DFT results

| formula | symmetry | expt. | functional | remark | top optical phonon [cm⁻¹] |
|---|---|---|---|---|---|
| monoclinic ZrO2 | P21/c | highest zone-centre phonon 757 cm⁻¹ (monoclinic, highest Raman-active mode, Raman spectroscopy) | r2SCAN | without LO-TO splitting | 748 |